Simulation summary

O6 Pb1 Ta2 (space group Pnma, orthorhombic)
functional: an optimally tuned hybrid (PBE-based, with a spin-orbit correction)
min. direct gap minus E_g (optimally tuned hybrid DFT): 0.08 eV

Cd2 Cu1 Ga1 Te4 (space group I4̄2m, tetragonal)
functional: an optimally tuned hybrid (PBE-based, with a spin-orbit correction)
min. direct gap minus E_g (optimally tuned hybrid DFT): 0.00 eV

MgZn3O4 (space group Cm)
functional: an optimally tuned hybrid (PBE-based, with a spin-orbit correction)
min. direct gap minus E_g (optimally tuned hybrid DFT): 0.00 eV

Ba1 Hf1 O6 Sn1 Sr1 (space group F4̄3m, cubic)
functional: an optimally tuned hybrid (PBE-based, with a spin-orbit correction)
min. direct gap minus E_g (optimally tuned hybrid DFT): 0.00 eV

Cd1 Cu2 Se4 Si1 (space group Pmn2₁, orthorhombic)
functional: an optimally tuned hybrid (PBE-based, with a spin-orbit correction)
min. direct gap minus E_g (optimally tuned hybrid DFT): 0.00 eV

Ba3Zr2O7 (space group I4/mmm)
functional: an optimally tuned hybrid (PBE-based, with a spin-orbit correction)
min. direct gap minus E_g (optimally tuned hybrid DFT): 0.13 eV

Mg4CdSe5 (space group P3m1)
functional: an optimally tuned hybrid (PBE-based, with a spin-orbit correction)
min. direct gap minus E_g (optimally tuned hybrid DFT): 0.00 eV

C2 N3 Na1 (space group P2₁/c, monoclinic)
functional: an optimally tuned hybrid (PBE-based)
min. direct gap minus E_g (optimally tuned hybrid DFT): 0.00 eV
tuned SR EXX fraction: 38.4 %
spatial spread of the Wannier orbital on which the hybrid functional is tuned: 1.20 Å²

AgAsO3 (space group C2/c)
functional: an optimally tuned hybrid (PBE-based, with a spin-orbit correction)
min. direct gap minus E_g (optimally tuned hybrid DFT): 0.23 eV

Cd4BeSe5 (space group I-4)
functional: an optimally tuned hybrid (PBE-based, with a spin-orbit correction)
min. direct gap minus E_g (optimally tuned hybrid DFT): 0.00 eV

monoclinic GaTe (space group C2/m, monoclinic)
functional: an optimally tuned hybrid (PBE-based, with a spin-orbit correction)
min. direct gap minus E_g (optimally tuned hybrid DFT): 0.01 eV

Be2 Se1 Te1 (space group I4̄2d, tetragonal)
functional: an optimally tuned hybrid (PBE-based, with a spin-orbit correction)
min. direct gap minus E_g (optimally tuned hybrid DFT): 0.00 eV